Computed values

LAK ΔSCF on r2SCAN geometries run on non-crystalline In–Ga–Zn oxide with [In]:[Ga]:[Zn] = 3:1:1, O atom (neighbours Zn at 1.98 Å (which has 5 O), Zn at 2.08 Å (6 O), In at 2.14 Å (5 O), In at 2.18 Å (5 O)), quenched structure 8, no defects (remark: not checked against measurements; a learned potential made the glass) finished: core-level O 1s binding-energy shift (relative to its element's mean in the defect-free film) = -0.33 eV